Computed values

We ran r2SCAN on the (110) As3 Ga4 P1 surface (P-43m, No. 215) and found that its specific surface energy is 0.76 J m⁻².

When the (100) surface of In3AlSb4 (P-43m) is calculated with r²SCAN+rVV10, the specific surface energy is 0.44 J m⁻².

We ran r2SCAN on the (01-15) Ga1 P1 S1 Zn1 surface (R3m, No. 160) (remark: may be polar) and found that its specific surface energy is 1.00 J m⁻².

We ran r2SCAN on the (103) surface of SrCu2Si2 (I4/mmm) and found that its specific surface energy is 1.00 J m⁻².

We ran r2SCAN on the (112) La1 N1 O2 Ti1 surface (I212121, No. 24) and found that its specific surface energy is 1.35 J m⁻².

When the (211) Be1 Cu2 Sn1 Te4 surface (I-4, No. 82) is calculated with r²SCAN+rVV10 (remark: may be polar), the specific surface energy is 0.58 J m⁻².

We ran r²SCAN+rVV10 on the (100) As1 Pd1 Se1 surface (P213, No. 198) and found that its specific surface energy is 0.69 J m⁻².

We ran PBEsol on the (121) Ga4 Te1 surface (I4/m, No. 87) and found that its specific surface energy is 0.19 J m⁻².

We ran r2SCAN on the (001) surface of Dy5AuTl4 (P4/mmm) and found that its specific surface energy is 1.15 J m⁻².

We ran r2SCAN on the (111) Ba2 Ca1 Ir1 O6 surface (Fm-3m, No. 225) and found that its specific surface energy is 1.16 J m⁻².

We ran r2SCAN on the (100) C6 N4 surface (P42/mnm, No. 136) and found that its specific surface energy is 0.07 J m⁻².

We ran r2SCAN on the (105) As2 O2 Sr2 Zn3 surface (I4/mmm, No. 139) and found that its specific surface energy is 0.71 J m⁻².

We ran r2SCAN on the (101) Cu2 Ga1 In1 Te4 surface (I-4, No. 82) and found that its specific surface energy is 0.40 J m⁻².

We ran r2SCAN on the (10-12) In1 N2 Ti3 surface (P63/mmc, No. 194) and found that its specific surface energy is 1.69 J m⁻².

We ran r2SCAN on the (112) Ga1 Ni4 Si3 Y2 surface (P-4m2, No. 115) (spin-unpolarized) and found that its specific surface energy is 1.61 J m⁻².

When the (010) B1 S3 Y4 surface (Cmmm, No. 65) is calculated with r2SCAN, the specific surface energy is 0.87 J m⁻².

We ran r2SCAN on the (001) Ge1 Ta1 surface (Pnma, No. 62) and found that its specific surface energy is 1.13 J m⁻².

We ran r²SCAN+U+rVV10 on the (13-1) surface of Sc2Ti2O7 (C2/m) and found that its specific surface energy is 1.33 J m⁻².

When the (2-1-13) Mn1 Se6 Ti3 surface (R-3, No. 148) is calculated with r2SCAN, the specific surface energy is 0.38 J m⁻².

We ran r2SCAN on the (0001) Al2 As2 O7 Sr1 surface (R-3c, No. 167) (alternate slab termination) (remark: may be polar) and found that its specific surface energy is 1.97 J m⁻².

When the (0001) surface of Sr3SbBO3 (P63/mmc) is calculated with r²SCAN+rVV10 (remark: may be polar), the specific surface energy is 1.02 J m⁻².

When the (01-12) Bi2 Mg1 O6 Sn1 surface (R3, No. 146) is calculated with r²SCAN+rVV10, the specific surface energy is 0.95 J m⁻².

We ran r2SCAN on the (12-32) In1 Mg2 Pd3 surface (R-3m, No. 166) and found that its specific surface energy is 1.02 J m⁻².

We ran r²SCAN+rVV10 on the (010) Cu5 Pt7 surface (Pmm2, No. 25) and found that its specific surface energy is 2.13 J m⁻².